DFT results

r²SCAN+rVV10 predicts that the (10-14) RbGdS2 surface (R-3m, No. 166) (terminated by S over RbGd, from the bulk band edges) has an ionization energy of 4.89 eV.

HSE predicts that the (110) Ag2MgGeTe4 surface (I-42m, No. 121) (terminated by Te over 2 Ag, from the bulk band edges) has an ionization energy of 5.90 eV.

HSE gives the (201) BaCu(SeO3)2 surface (C2/c, No. 15) (terminated by a half-occupied layer of Ba over SeO, from the bulk band edges) an ionization energy of 6.52 eV.

r²SCAN predicts that the (010) Mg2ZnSeS2 surface (Cmc21, No. 36) (terminated by Mg2ZnSeS2 over Mg2ZnSeS2, from the bulk band edges) has an ionization energy of 6.52 eV.

r²SCAN predicts that the (110) tetragonal CuCr2O4 surface (I41/amd, No. 141) (terminated by Cu over 2 O, from the bulk band edges) has an ionization energy of 4.71 eV.

HSE predicts that the (001) Mg4Te3Se surface (P-4m2, No. 115) (terminated by a half-occupied layer of Mg over Te, Mg, Te, Mg and Se, from the bulk band edges) has an ionization energy of 6.09 eV.

HSE gives the (100) Sr3SiO5 surface (I4/mcm, No. 140) (terminated by Sr over 2 O, from the bulk band edges) an ionization energy of 4.42 eV.

r²SCAN predicts that the (100) surface of IrSb2 (P21/c) (ending in Sb over Ir, from the bulk band edges) has an ionization energy of 4.82 eV.

HSE predicts that the (100) surface of ZnO (F-43m) (ending in half a plane of Zn over O, from the bulk band edges) has an ionization energy of 6.06 eV. As measured, ZnO (P63mc) has an ionisation energy of 7.92 eV.

HSE predicts that the (011) wurtzite-kesterite Ag2ZnSiS4 surface (terminated by a half-occupied layer of Ag over S, from the bulk band edges) has an ionization energy of 6.63 eV.

HSE gives the (110) Ag3Ga2AlSe6 surface (I-4, No. 82) (terminated by 3 Se over Ag3Ga3, from the bulk band edges) an ionization energy of 6.14 eV.

HSE gives the (110) alpha-SrSiO3 surface (terminated by a half-occupied layer of Sr over O, from the bulk band edges) an ionization energy of 6.89 eV.